Simulation summary

1. bixbyite diindium trioxide in Ia-3, No. 206, point defect Cd<sub>In</sub>, charge 0, spin 1/2, on the In site with 6 O at a mean 2.19 Å, about C2 symmetry, nucleus: In with 6 O at 2.13 to 2.24 Å, 2.24 Å from the atom with the most spin, mean of 2 alike: DD-PBE0 on HSE06 geometries spin density integrated over the atom's Voronoi cell -0.004 electrons
2. hydroxylated β-Ga2O3(010), with 5.8 terminal OH and 5.8 bridging OH per nm², reaction O-GaEt2* + N2O → O-GaEt(OEt)* + N2 (oxidant's insertion; following O-H* + GaEt3 → O-GaEt2* + C2H6; the grafted Ga is bonded to one O and one OH of the surface), 1.37 nm² cell: transition-state theory on rev-vdW-DF2//r2SCAN+rVV10 (remark: not checked against measurements) log10(rate/s⁻¹) per free site from the gas at 1 Torr, 100 °C -17.9, log10(rate/s⁻¹) per free site from the gas at 1 Torr, 200 °C -13.4, log10(rate/s⁻¹) per free site from the gas at 1 Torr, 300 °C -10.5, log10(rate/s⁻¹) per free site from the gas at 1 Torr, 400 °C -8.4, log10 of the rate constant in s⁻¹ from the adsorbed state at 100 °C -11.5, log10 of the rate constant in s⁻¹ from the adsorbed state at 200 °C -6.3